| formula | space group | theory | D_calc [g/cc] | mean nearest-neighbour distance [Å] | cell parameter a [Å] | cell length b [Å] | length of lattice vector c [Å] | average nearest-neighbor distance at the 6-coordinate V site [Å] |
|---|---|---|---|---|---|---|---|---|
| NbVC₂ | Pmm2, #25 | r2SCAN | 6.676 | 2.164 | 2.766 | 2.956 | 5.106 | 2.150 |